At the r2SCAN+rVV10 level, the (40-1) surface plane of TiNb2 [P2_1/m, no. 11] shows a surface energy of 2.5 J/m2.
At the r2SCAN level, YNbB4 [P6/mmm] shows a bulk modulus of 222 GPa.
According to r2SCAN, SnBi2Sb2 [P-3m1, no. 164] has a volume of 33 Å³/atom.
At the r2SCAN level, HfFe4P12 [Im-3, no. 204] shows a net magnetic moment of 0.0 μB/atom.
At the r2SCAN level, Ba4Pd3Si16As4 [P-43n, no. 218] shows a volume of 21 Å³/atom.
At the HSE06 level, Zn2AuInTe4 [I-42m, no. 121] shows a calculated band gap of 1.1 eV.
According to r2SCAN, Mg3Sb2 [Fdd2] has a net magnetic moment of 0.0 μB/atom.
According to r2SCAN, Sr2AlIrO6 [Fm-3m] has a net magnetic moment of 0.0 μB/atom.
At the r2SCAN level, LuHfN2 [P4/mmm, no. 123] shows a bulk modulus of 236 GPa.
At the PBEsol level, the (40-47) surface plane of Cs6ZnTl6Sn6 [R-3, no. 148] (remark: perhaps lowered by a distortion) shows a surface energy of 0.2 J/m2.
At the Boltzmann equation in r2SCAN+U level, CuIrO2 [R-3m, no. 166] (temperature: 300) shows a mean lattice thermal conductivity in r2SCAN+U at 300 K of 66.6 W/(m K), a lattice thermal conductivity in its worst direction at 300 K by the Boltzmann equation in r2SCAN+U of 48.39 W/(m K), a ratio of the best direction's lattice thermal conductivity to the worst's at 300 K by the Boltzmann equation in r2SCAN+U of 1.56, a mean width of the phonons, as a share of their frequency, at 300 K by the Boltzmann equation in r2SCAN+U of 0.34 % and a share of the lattice thermal conductivity that is tunnelling between modes at 300 K by the Boltzmann equation in r2SCAN+U of 0.09 %.
At the r2SCAN+rVV10 level, Zn2SiSe4 [I-4, no. 82] shows a shear modulus of 29 GPa and a Young's modulus of 74 GPa.